ZrRuCoGe (P42/mmc) | PBEsol | volume 14 A^3/atom
BiAgSeTe (R3̄m, no. 166) | MACE-MPA-0+D3(BJ) (machine-learned potential) (remark: without LO-TO splitting) | highest optical phonon frequency at Γ 164 cm-1
ZnZrPd₂ (P6₃/mmc, no. 194) | r²SCAN | bulk modulus B 153 GPa
HfSe (Cmcm) | LDA | near-Fermi-level density of states (DOS, window half-width ≈ 0.4 eV) 0.321 states/eV per atom
FeMn₆Pd (Pmm2, no. 25) | PBEsol | formation energy per atom 0.0 eV atom⁻¹
Pd₃In (Pm3̄m, no. 221), under biaxial strain of +3.6% in the (110) plane | LDA | near-Fermi-level density of states (DOS, window half-width ≈ 0.2 eV) 0.758 states/eV per atom | mean Fermi velocity ⟨vF⟩ 3.705 10⁵ m/s | strain energy 30.98 meV atom⁻¹ | mean biaxial stress (tension positive) 8.887 GPa
FeCo₅Ga₂ (I4/mmm, no. 139) | LDA | near-Fermi-level density of states (DOS, window half-width ≈ 0.2 eV) 0.996 states/eV per atom | spin polarisation near the Fermi level -58.79 % | largest local magnetic moment (spin contribution) 2.626 μ_B
PuRuB₄ (Cmmm, no. 65), uniaxial strain ε = +3% along [010] | LDA (remark: not the ground state) | net magnetization 0.7 μB per atom
Ba₄SiGe₃ (Cm, no. 8), uniaxial strain ε = +1.6% along [010] | r²SCAN | volume 33 A^3/atom
CuCNS (P6₃mc, no. 186) | HSE06 | strong optical absorption onset E_onset at 10 μm⁻¹ 4.195 eV | reflectivity at 589 nm 14.30 % | real refractive index (589 nm) 2.216 | imaginary part of the refractive index at 589 nm 0.000 | real refractive index (193 nm) 1.606 | imaginary part of the refractive index at 193 nm 1.209
Ta₂FeIr₂CoAl₂ (P4̄m2, no. 115) | MVS | net magnetization 0.4 μB per atom
Ir₄SiGe (Pmn2₁, no. 31), shear strain of +5.4% between the [100] and [001] directions | v2-sregTM | near-Fermi-level density of states (DOS, window half-width ≈ 0.4 eV) 0.507 states/eV per atom